DFT results

Task: estimate the r2SCAN result for the (11-20) surface of Si5C (P3m1) (3.6 Å film) (remark: doubtful: it includes the strain energy of another functional's geometry).
Answer: surface energy σ 0.79 J m⁻²

Task: estimate the PBE result for CdISb3Zn (010) (Cc, No. 9) (15.0 Å film) (remark: doubtful: it includes the strain energy of another functional's geometry).
Answer: surface energy σ 0.51 J m⁻²

Task: estimate the WC result for the (100) surface of orthorhombic NiGe (Pnma) (5.3 Å film) (remark: doubtful: it includes the strain energy of another functional's geometry).
Answer: surface energy σ 1.93 J m⁻²

Task: estimate the PBEsol result for AgBiIn (100) (Imm2, No. 44) (4.8 Å film).
Answer: surface energy σ 0.53 J m⁻²

Q: What does MACE-MPA-0 (machine-learned potential) give for ordered Sn0.5Ge0.5O2 (010) (P21/c, No. 14) (7.5 Å film)?
A: The surface energy σ is 1.23 J m⁻².

Q: What does PBE give for ordered In0.5Al0.5N (11-20) (P3m1, No. 156) (6.7 Å film)?
A: The surface energy σ is 1.30 J m⁻².

Q: What does PBEsol give for Al4CuRh (100) (I422, No. 97) (12.0 Å film)?
A: The surface energy σ is 1.74 J m⁻².

Task: estimate the MACE-MPA-0 (machine-learned potential) result for D019 Co3Nb (0001) (4.1 Å film).
Answer: surface energy σ 2.19 J m⁻²